{"compound": "amorphous In-Ga-Zn-O (In:Ga:Zn = 1:2:1)", "system": "O atom (bonded to 2 Ga and 1 Zn at 1.84 to 1.94 Å), quenched, defect-free, sample ID 5", "method": "LAK on r2SCAN geometries", "remark": "such values missed their lab check; a learned potential made the glass", "¹⁷O QCC (C_Q) [MHz]": 5.69}
{"compound": "hydroxylated h-La2O3(0001) (10.0 OH nm⁻²)", "system": "band of the skeletal bend at La bonded to eight O (mixed with the Hf-O stretch of OH bonded to Hf and two La; bend of OH bonded to three La; one mode per cell) at the reacting site after the step O-H* + HfCl4 → O-HfCl3* + HCl, simulation cell of 1.2 nm²", "method": "r2SCAN+rVV10", "remark": "one of several forms of this termination; the product may have lower forms", "weight of the assigned motion in the band [%]": 30}
{"compound": "substrate-free Hf0.5Zr0.5O2 film 8 cation layers thick, cut parallel to the (112) plane of the tetragonal P42/nmc crystal", "system": "orientation referred to a 3.6 Å × 3.6 Å × 5.2 Å cell, cation planes alternately Hf and Zr, 1 surface O per 37 Å² on each face replaced with 2 F apiece", "method": "r2SCAN+rVV10", "remark": "not checked against measurements; it may have no barrier to the lower form; only metastable", "mean metal–ligand bond distance ⟨d⟩ in metal layer 7 numbered from the termination with the higher vacuum level [Å]": 2.114, "mean metal–ligand bond distance ⟨d⟩ in metal layer 8 numbered from the termination with the higher vacuum level [Å]": 2.071}
{"compound": "silicon vacancy (V_Si) in the vicinity of the Si(001)-Si2N2O interface", "system": "2.3 Å into the Si from interface 1, Si coordination 4", "method": "HSE06", "remark": "one site in one model; this method missed its lab check", "isotropic hyperfine coupling constant A_iso of the 29Si nucleus with the most spin density, charge state -1 [MHz]": -516.3}
{"compound": "N_O near the a-Al2O3/a-InGaZnO4 interface", "system": "1.8 Å into the amorphous InGaZnO4 from interface 2, at a site bonded to 2 In + 2 Zn, Fermi level at the VBM of amorphous InGaZnO4, against N2 molecules and O2 molecules", "method": "HSE06", "remark": "one site in one model; includes a wider rearrangement of the stack; not converged with the cell's size; not checked against measurements", "defect formation energy E_f for q = +2 [eV]": 1.75}
{"compound": "(0001)-oriented wurtzite Al0.67Sc0.33N between shorted (111)-oriented platinum electrodes", "system": "8 cation planes thick, ordered alloy with zigzag chains of the rarer cation, fcc Pt strained to fit the film, single domain, with 1/3 O added for each outermost cation at its top interface", "method": "PBEsol with a finer k-mesh on r2SCAN+rVV10 geometries", "remark": "not checked against measurements; an interface reacted", "energy difference between polarization states (up minus down) [J m⁻²]": 0.04}
{"compound": "reaction Ir(Cp)* → Ir(cyclo[CCHCHCHCH])* + H* on Ir(211)", "method": "harmonic transition-state theory on r2SCAN+rVV10//rev-vdW-DF2", "remark": "the same calculation in rev-vdW-DF2 missed its lab check on barriers; an adsorbate's ring lies on the surface, and has nearly left its metal", "log₁₀(k_−1/s⁻¹), reverse step, per site with θ = 1 for each reacting adsorbate, T = 300 °C": 5.0}
{"compound": "MgZnO2 in space group Pmc2₁ doped to 1.3×10²¹ cm⁻³ with Al on the Zn sublattice (6.25% of sites)", "system": "ordered alloy, neutral dopants in a periodic supercell, undoped r2SCAN lattice parameters, without SOC", "method": "LAK on r2SCAN geometries", "remark": "not checked against measurements", "impurity potential seen by electrons 1.26 eV from EC at a crystal momentum transfer of 0.74 Å⁻¹ (rms matrix element × V_cell) [eV Å³]": 15}
{"compound": "hydroxylated rutile SnO2(110) with terminal OH at 4.7 nm⁻² and bridging OH at 4.7 nm⁻²", "system": "reaction O-H* + Sn(hmds)2 → O-Sn(hmds)* + SiMe3(NHSiMe3) (first ligand exchange; hmds = bis(trimethylsilyl)amido), surface supercell of 1.29 nm²", "method": "r2SCAN+rVV10", "remark": "crowded by its periodic images; other bonds change too; sensitive to the slab's thickness", "ZPE(TS) − ZPE(adsorbed state) [eV]": -0.10, "zero-point energy correction to the transition-state energy relative to the separated reactants [eV]": -0.11}
{"compound": "α-cristobalite SiO2(101) with OSiMe3 and OH coverages of 2.4 and 2.4 nm⁻²", "system": "surface C atom (bonded to 4 H; 0.7 Å above the adsorbate-free surface's top heavy atom) beside reacted atomic H (turned into CH4 (with CH3 from the slab, with no bond to the surface)), θ = 0.61 nm⁻²", "method": "r2SCAN+rVV10", "remark": "one of several forms of this termination; other products may be lower", "r(C-H) [Å]": 1.09}
{"compound": "Ru self-diffusion along the coincidence interface of Ru(0001) with Al-terminated α-Al2O3(0001)", "system": "3:1 supercell match, relative rotation 30°, with the strain (-1.6% and -1.6%) applied to Al2O3", "method": "PBEsol", "remark": "the same calculation in r2SCAN missed its lab check; an idealized interface; not relaxed in its magnetic state; the cell's two interfaces act on each other across the thin layer", "VFE of Ru [eV]": 1.30}
{"compound": "monoclinic HfO2", "space_group": "P21/c", "system": "Sc on Hf's site, charge +1, spin 1, about C1 symmetry, nucleus: O with 3 Hf at 2.04 to 2.14 Å, 2.71 Å from the atom with the most spin", "method": "HSE06", "remark": "a lower, rearranged state exists", "principal component of A(¹⁷O) with the smallest absolute value [MHz]": 0.25, "principal component of A(¹⁷O) with the second-largest magnitude [MHz]": 0.34, "¹⁷O HFC principal value Aii (greatest in magnitude) [MHz]": -9.65, "core-polarisation term of the isotropic ¹⁷O HFCC [MHz]": 2.73}
{"compound": "AlN", "system": "Zn–Zn defect pair (Zn_Al–Zn_Al), charge +1, spin 3/2, about Cs symmetry, nucleus: Zn with 4 N at 1.93 to 2.17 Å, part of the defect, 2.17 Å from the atom with the most spin, mean of 2 alike", "method": "r2SCAN on HSE06 geometries", "remark": "the isotropic part lacks core polarization", "isotropic part of the zinc-67 hyperfine coupling [MHz]": -29.6, "⁶⁷Zn dipolar hyperfine coupling T (A∥ = a_iso + 2T) [MHz]": -1.79}
{"compound": "fluorine-on-oxygen substitutional defect in amorphous indium-gallium-zinc oxide (In:Ga:Zn molar ratio of 1:3:6)", "method": "HSE06 (relaxed in HSE06)", "remark": "a learned potential made the glass; not checked against measurements; some of the neutral vacancies are shallow in r2SCAN, and may ionise in a larger cell", "standard deviation over sites of the Fermi level, counted upwards from the conduction band minimum, at which the ion takes two electrons and parts into a neutral O vacancy and a distant ion (charge +1) [eV]": 0.24}
{"compound": "Ni3Al", "space_group": "Pm-3m", "system": "N trapped at a vacancy of Ni, N next to 5 Ni", "method": "r2SCAN", "remark": "run without spin, though r2SCAN would give the crystal moments; rough, from a coarse k-mesh", "defect relaxation volume [Å³]": 4.0}
{"compound": "the reaction MoO(PhMe)* → MoO* + PhMe* on Mo(110)", "method": "harmonic transition-state theory on r2SCAN+rVV10//rev-vdW-DF2", "remark": "the same calculation in rev-vdW-DF2 missed its lab check on barriers; an adsorbate's ring lies on the surface, and has nearly left its metal; the saddle has no imaginary mode on a rigid slab", "log10 of the forward rate coefficient in s⁻¹ at 200 °C": 2.3, "log10 of the forward rate coefficient in s⁻¹ at 300 °C": 4.1, "log10 of the forward rate coefficient in s⁻¹ at 400 °C": 5.4}
{"compound": "wurtzite GaN", "space_group": "P63mc", "system": "Cd on Ga's site next to a vacancy of Ga, net spin 2 μB at charge 0 and 3 μB at charge -1, in a metastable form at charge 0", "method": "r2SCAN", "remark": "the same atoms are lower as another defect; may be a broken-symmetry spin state; the spin is unsure; such values missed their lab check", "reorganization energy in charge state 0, from the optimized geometry of charge state -1 [eV]": 0.31, "electron–phonon coupling strength (Huang–Rhys factor) in charge state 0, from the geometry of charge state -1": 7.0, "effective phonon frequency ħΩ for charge state 0 in the 0/-1 configuration coordinate diagram [meV]": 30, "reorganization energy in charge state -1, from the optimized geometry of charge state 0 [eV]": 0.30, "electron–phonon coupling strength (Huang–Rhys factor) in charge state -1, from the geometry of charge state 0": 7.1, "effective phonon frequency ħΩ for charge state -1 in the 0/-1 configuration coordinate diagram [meV]": 29}
{"compound": "aqueous-phase Si–N bond breaking by H3PO4 in silicon nitride modeled by the Si(NHSiH3)(NH2)2-NH2 cluster", "system": "3 additional explicit water molecules, 1 M etchant, associative mechanism", "method": "ωB97M-V/C-PCM//B3LYP-D4", "remark": "this method missed its lab check", "ΔG(IM2) relative to isolated reactants (adduct, T = 25 °C) [kJ/mol]": -6.6, "Gibbs energy ΔG at 25 °C of the third intermediate (an adduct) referenced to infinitely separated reactants [kJ/mol]": -40.2}
{"compound": "polar orthorhombic Hf0.5Zr0.5O2(111) thin film (space group Pca2_1) with platinum (111) top and bottom electrodes shorted together", "system": "6 cation planes thick, ordered alloy, fcc Pt strained to fit the film, abrupt single-domain model, polarization counted from cubic fluorite, with Nb in place of all the outermost cations and 1/2 O added for each outermost cation at its top interface, at the bottom electrode", "method": "PBEsol on r2SCAN+rVV10 geometries", "remark": "the same calculation in r2SCAN+rVV10 missed its lab check; an electrode reconstructed; rough, as the potential in the film isn't linear; includes any change in the interface's bonding", "electron barrier with polarization pointing away from the electrode minus that with it pointing toward the electrode [eV]": 0.05}
{"compound": "(2×1)-reconstructed Si0.5Ge0.5(100) surface with each dimer atom capped by a single H", "system": "band of the antisymmetric C-H stretch of CH2 bonded to C and N (one mode per cell) at the reacting site after the step Si-H* + Hf(NEtMe)4 → Si-Hf(NEtMe)3* + HNEtMe, simulation cell of 1.2 nm²", "method": "PBEsol", "remark": "not checked against measurements; one random arrangement of the alloy; the product may have lower forms", "surface-normal component of the infrared intensity per cell [km/mol]": 16}
{"compound": "Si", "system": "Zn–Cr defect pair (Zn_Si–Cr_i), charge +1, spin 3/2, about C3v symmetry, nucleus: Si with 4 Si at 2.34 to 2.40 Å and 1 Cr at 2.57 Å, 2.57 Å from the atom with the most spin, mean of 3 alike", "method": "HSE06", "remark": "may be spin-contaminated; the isotropic part lacks core polarization", "eigenvalue of A(²⁹Si) closest to zero [MHz]": 3.98, "²⁹Si hyperfine parameter A2 (principal values ordered by magnitude) [MHz]": 5.37, "largest-magnitude principal component of A(²⁹Si) [MHz]": 8.61}
{"compound": "CdSe", "space_group": "P63mc", "system": "P on Se's site at the I2 stacking fault on (0001), charge -1", "method": "PBEsol on rescaled r2SCAN geometries (VASP)", "remark": "not checked against measurements; uncertain by about 0.01 eV from the potential step across the fault", "dopant segregation energy at the site closest to the fault plane, taken from the side of the polar fault with the lower dopant energy, negative values meaning segregation is favored [eV]": 0.013, "dopant segregation energy at the most favorable site near the fault, taken from the side of the polar fault with the lower dopant energy, negative values meaning segregation is favored [eV]": -0.003}
{"compound": "m-ZrO2", "system": "substitutional Co on the Zr site (Co_Zr), charge +2, spin 5/2, about C1 symmetry, nucleus: Zr with 7 O at 2.02 to 2.28 Å, 3.93 Å from the atom with the most spin", "method": "HSE06", "remark": "hardly checked against measurements for such a metal; a lower, rearranged state exists; the ground state is unsure; the isotropic part is numerically unsure by about 3 MHz; the isotropic part lacks core polarization", "⁹¹Zr isotropic hyperfine coupling constant [MHz]": 4.05}
{"compound": "SiO2 on GaN(1-100)", "system": "Si atom (bonded to 3 O at 1.58 to 1.71 Å and 1 N at 1.82 Å; 2.7 Å from the defect's centre; 0.9 Å into the amorphous SiO2 from the interface) at an O vacancy (charge +2; 1.4 Å into the amorphous SiO2 from the interface) in a stack", "method": "r2SCAN ΔSCF on HSE06 geometries", "remark": "atoms' shifts narrowly missed their lab check; one small model of the interface; the frozen core made Si's shifts 12% too large in test molecules", "XPS binding-energy shift of Si 2p from the same atom's defect-free value [eV]": 1.23}